DFT results

Compound & System & Theory & Remark & Result \\
\hline
the reaction Ru(tmm)(CO)3* → Ru(CO)3* + tmm* on Ru(10-15) & tmm: trimethylenemethane & rev-vdW-DF2 & this method puts whole depositions too far uphill & reaction energy at infinite separation of the adsorbed species -0.83 eV \\
clean NiO(100) & etch step CHF3(g) → CHF2 (near the surface, with no covalent bond to it) + F (on 1 Ni) (CHF3 breaking its C-F bond), A = 1.38 nm² per surface cell & HSE06-D3(BJ)//r²SCAN+rVV10 & not checked against measurements; its electronic state is in doubt; no Hubbard U & reaction energy ΔE_r from the isolated reactants to the product 3.10 eV \\
reaction Al(C2H5)(Cp)* → Al(Cp)* + C2H5* on Al/Ni-terminated NiAl(110) & - & optB88-vdW//rev-vdW-DF2 & this method puts whole depositions too far uphill & reaction energy at infinite separation of the adsorbed species -0.02 eV \\
the reaction Co(iPr-dad)2* → Co(CH3CH(CH3)NCHCHNC(CH3)CH3)(iPr-dad)* + H* on Al/Co-terminated CoAl(110) & iPr-dad: 1,4-diisopropyl-1,4-diazabutadiene & RPBE//rev-vdW-DF2 & this method puts whole depositions too far uphill; the program warned about an electronic state & reaction energy at infinite separation of the adsorbed species -1.59 eV \\
the reaction Nb(CH3)2* → Nb(CH3)* + CH3* on Si-terminated NbSi2(10-12) & - & optB88-vdW//rev-vdW-DF2 & this method puts whole depositions too far uphill; a bond is so stretched that an adsorbate may be little more than its pieces & reaction energy at infinite separation of the adsorbed species -0.42 eV \\
CHCHCHCHC(CH)O(a) → CHCHCHCHC(C)O(a) + H(a) on the Ir(211) facet & - & r²SCAN+rVV10//rev-vdW-DF2 & not checked against measurements & reaction energy at infinite separation of the adsorbed species -0.16 eV \\
CNH* → CN* + H* on the Si-terminated NiSi₂(111) surface & - & r²SCAN+rVV10//rev-vdW-DF2 & not checked against measurements & reaction energy at infinite separation of the adsorbed species -0.52 eV \\
the reaction MoO(OH)* → MoO* + OH* on Si-terminated Mo3Si(110) & - & optB88-vdW//rev-vdW-DF2 & this method puts whole depositions too far uphill & reaction energy at infinite separation of the adsorbed species 0.47 eV \\
the reaction Rh(CH2CHCHCH2)* → Rh(CH2CHCCH2)* + H* on Rh(211) & - & rev-vdW-DF2 & this method puts whole depositions too far uphill & reaction energy at infinite separation of the adsorbed species 0.15 eV \\
MoSi₂(101̄1) surface reaction MoOBr₂* → MoBr₂* + O* (hexagonal crystal structure, Si-terminated slab) & - & optB88-vdW//rev-vdW-DF2 & this method puts whole depositions too far uphill & reaction energy at infinite separation of the adsorbed species 0.38 eV \\
pristine Mo(110) & reaction [C5H14NSi]* + InMe3 → Me* + [C5H14NSi]InMe2* (InMe3 = trimethylindium) at a full inhibitor layer of (dimethylamino)trimethylsilane (bound by SiMe3(NMe2) → SiC5H14N* + ½ H2; 2.0 per nm²), slab cell with a surface area of 1.54 nm² & optB88-vdW//r²SCAN+rVV10 & not checked against measurements & adsorbed-product state energy with respect to the isolated reactants 0.25 eV \\
a-HfO₂ with an OH site density of 6.7 sites/nm² & reaction [C6H13S]* + HfCl4 → Cl* + [C6H13S]HfCl3 at a full inhibitor layer of hexanethiol (bound by HexSH + OH* → C6H13S* + H2O; 4.2 per nm²), less one molecule per cell,, slab cell with a surface area of 1.19 nm² & r²SCAN+rVV10 & not checked against measurements; one patch of a glass that a learned potential made; the separated products may be too high & net reaction energy with reactants and products at infinite separation 0.30 eV \\
*Al(CH₃CH(CH₂)CH₃)2(Me-amd) → *Al(CH₃CH(CH₂)CH₃)2 + *Me-amd over IrAl(110) (Al/Ir-terminated) & Me-amd: N,N'-dimethylacetamidinate & r²SCAN+rVV10//rev-vdW-DF2 & this method puts whole depositions too far uphill & reaction energy at infinite separation of the adsorbed species -0.29 eV \\
amorphous Si₂₈B₂₄N₅₄C₈H₁₀ cell representing SiBCN with 8 at.% H & reaction B-N + HF → B-F + H-N of one molecule with one B-N bond, at a 1.46 Å scissile bond chosen as representative, where the attacked boron has 3 N ligands and the leaving nitrogen binds 1 B and 2 Si at 81° and 83° to the bond & PBE0-D3(BJ) on r²SCAN+rVV10 geometries & the same calculation in r2SCAN+rVV10 missed its lab check on reaction energies; the glass is a bond-switching model; other bonds change too; this glass's gap and easiest reactions may be those of defects & ΔE_r with respect to the isolated gas molecule and the empty glass host (exothermic if < 0) -1.20 eV \\
the reaction CH3CH2CHC* → CH3CHCHC* + H* on Sc/Si-terminated ScSi(010) (axes c < a < b) & - & r²SCAN+rVV10//rev-vdW-DF2 & not checked against measurements; the program warned about an electronic state & reaction energy at infinite separation of the adsorbed species -0.02 eV \\
bare TiN(100) & reaction [C2H3O2]* + Mo(cht)(CO)3 → [C2H3O2]Mo(cht)(CO)2* + CO (Mo(cht)(CO)3 = tricarbonyl(cycloheptatriene)molybdenum) at a full inhibitor layer of acetic acid (bound by AcOH → C2H3O2* + ½ H2; 5.6 per nm²), less one molecule per cell,, 1.78 nm² cell & optB88-vdW//r²SCAN+rVV10 & not checked against measurements & adsorbed-product state energy with respect to the isolated reactants 0.93 eV; net reaction energy with reactants and products at infinite separation 1.06 eV \\
amorphous HfAl2O5 & reaction Al-O + H2O → Al-OH + H-O of one molecule with one Al-O bond, at one 1.96 Å bond picked as typical, with the attacked Al bonded to 6 O, and the leaving O to 4 Al at angles of 92°, 102° and 166° to the bond & r²SCAN on r²SCAN+rVV10 geometries & the same calculation in r2SCAN+rVV10 missed its lab check on reaction energies; a learned potential made the glass; other bonds change too; the search is unsure in glasses with a metal; the molecule falls apart with no barrier & ΔE_r with respect to the isolated gas molecule and the empty glass host (exothermic if < 0) 0.65 eV \\
CCHCCHCO* fragmentation step giving CHCCHC* + CO* on an Ni(111) slab & - & r²SCAN+rVV10//rev-vdW-DF2 & not checked against measurements & reaction energy at infinite separation of the adsorbed species -0.50 eV \\
the reaction AlH2(CH3CH(CH3)O)* → AlH(CH3CH(CH3)O)* + H* on Al-terminated γ-TiAl(110) & - & optB88-vdW//rev-vdW-DF2 & this method puts whole depositions too far uphill & reaction energy at infinite separation of the adsorbed species -0.41 eV \\
a-Al₂O₃ with an OH site density of 7.2 sites/nm² & reaction Ru(tmm)(CO)3 → Ru(tmm)(CO)2* + CO (Ru(tmm)(CO)3 = tricarbonyl(trimethylenemethane)ruthenium) at a full inhibitor layer of bis(dimethylamino)dimethylsilane (bound by SiMe2(NMe2)2 + H* → SiC4H12N* + C2H7N; 1.8 per nm²), slab cell with a surface area of 1.11 nm² & optB88-vdW//r²SCAN+rVV10 & not checked against measurements; one patch of a glass that a learned potential made; the slab has a lower form & adsorbed-product state energy with respect to the isolated reactants 1.17 eV; net reaction energy with reactants and products at infinite separation 1.41 eV \\
BH₂N(CH₃)₂* fragmentation step giving N(CH₃)₂* + BH₂* on an W(110) slab & - & r²SCAN+rVV10//rev-vdW-DF2 & not checked against measurements & reaction energy at infinite separation of the adsorbed species 0.26 eV \\
bare tetragonal SrTiO3(001), SrO-ended & etch step *OH + *OH → *O + H2O(g) (H2O forming from OH and a neighbouring OH; once the site has reacted with 2 HF), 1.21 nm² cell & rev-vdW-DF2//r²SCAN+rVV10 & not checked against measurements; the initial surface may have a lower form & reaction energy to the separated products 1.84 eV; ΔE_r for forming the adsorbed products, before they desorb 0.85 eV \\
otherwise clean Si(001)-2×1 & reaction GaCH3* → Ga* + CH3* (decomposition of an adsorbed fragment; the group's CH3 moves to a surface Si atom that is two bonds from its site) bridging the two atoms of one dimer (Si and Si), 2.36 nm² cell & HSE06-D3(BJ)//r²SCAN+rVV10 & not checked against measurements; the initial surface has a lower form; the surface rearranged as it relaxed & energy change of the reaction -1.24 eV \\
Ge monolayer on Si(001)-(2×1), bare except at the reaction site & reaction Si2H5* → SiH2* + SiH3* (decomposition of an adsorbed fragment; the group's SiH3 moves to a surface Ge atom that is three or more bonds from its site, and its Si atom bonds to a surface Ge atom that is two bonds from its site) at the two atoms of one dimer (Ge-Si2H5 and Ge-H), lateral cell area of 2.36 nm² & HSE06-D3(BJ)//r²SCAN+rVV10 & not checked against measurements & reaction energy to the product at the most stable site found -0.48 eV \\
a-SiO₂ with an OH site density of 4.1 sites/nm² & reaction [C4H12NSi]* + Mo(PhEt)2 → [C4H12NSi]Mo(PhEt)* + PhEt (Mo(PhEt)2 = bis(ethylbenzene)molybdenum) at a full inhibitor layer of bis(dimethylamino)dimethylsilane (bound by SiMe2(NMe2)2 + H* → SiC4H12N* + C2H7N; 2.1 per nm²), slab cell with a surface area of 1.45 nm² & ωB97M-V//r²SCAN+rVV10 & not checked against measurements; one patch of a glass that a learned potential made; the slab has a lower form & net reaction energy with reactants and products at infinite separation 1.58 eV \\
Cu2O(100) with 5.6 bridging OH per nm² (a model of copper's native oxide) & reaction Ru(tmm)(CO)3 → Ru(tmm)(CO)2* + CO (Ru(tmm)(CO)3 = tricarbonyl(trimethylenemethane)ruthenium) at a full inhibitor layer of aniline (bound by aniline + OH* → C6H6N* + H2O; 4.2 per nm²), less one molecule per cell,, 1.43 nm² cell & r²SCAN+rVV10 & not checked against measurements & adsorbed-product state energy with respect to the isolated reactants 1.01 eV; net reaction energy with reactants and products at infinite separation 1.47 eV \\
NH₂/NH-terminated amorphous Si₃N₄ (4.3 NH₂/nm², 4.3 NH/nm²) & reaction N-H* + MoCl5 → N-MoCl4* + HCl at a full inhibitor layer of 1,2,4-triazole (bound by triazole + NH2* → C2H2N3* + NH3; 3.4 per nm²), less one molecule per cell,, slab cell with a surface area of 1.16 nm² & optB88-vdW//r²SCAN+rVV10 & not checked against measurements; its edge-sharing tetrahedra may be unusually reactive; one patch of a glass that a learned potential made; the slab has a lower form & adsorbed-product state energy with respect to the isolated reactants -0.55 eV; net reaction energy with reactants and products at infinite separation -0.28 eV \\
OSG (SiCOH) with two methyl groups per three Si atoms (modeled as Si₂₇C₁₈O₄₅H₅₄) & reaction Si-CH3 + CH3OH → Si-OCH3 + CH4 of one molecule with one Si-CH3 bond, lowest located in a site search for this bond type & PBE0-D3(BJ) on r²SCAN+rVV10 geometries & the same calculation in r2SCAN+rVV10 missed its lab check on reaction energies; the glass is a bond-switching model & E_products − E_reactants (free molecule and empty glass as reactants, byproduct removed to the gas phase) -1.31 eV \\
elementary step WOF₄* + SiI₃* → WOF₃* + SiFI₃* on Si-terminated tetragonal WSi₂(112) & - & rev-vdW-DF2 & this method puts whole depositions too far uphill & reaction energy at infinite separation of the adsorbed species -0.96 eV \\
cleavage of CH₂CCH₂* into CH₂C* and CH₂* on δ-Ni₂Si(100) terminated by Ni (axis convention b < a < c) & - & r²SCAN+rVV10//rev-vdW-DF2 & not checked against measurements & reaction energy at infinite separation of the adsorbed species 0.27 eV \\
the reaction Zr(CH3)* → Zr* + CH3* on Si-terminated ZrSi2(021) (axes c < a < b) & - & r²SCAN+rVV10//rev-vdW-DF2 & this method puts whole depositions too far uphill & reaction energy at infinite separation of the adsorbed species -0.53 eV \\
Al(C₂H₅)Br₂* → Al(C₂H₅)Br* + Br* on the Al-terminated Al₃Ti(110) surface & - & optB88-vdW//rev-vdW-DF2 & this method puts whole depositions too far uphill & reaction energy at infinite separation of the adsorbed species 0.14 eV \\